DFT results

Q: What does r²SCAN+U shifted to the HSE06 gap give for Li$_2$NiTiO$_4$ (No. 10)?
A: The refractive index at long wavelengths is 2.09, the electronic permittivity is 4.36, the refractive index at 589 nm is 2.15, the birefringence at long wavelengths is 0.218, the birefringence at 589 nm is 0.258 and the Abbe number is 22.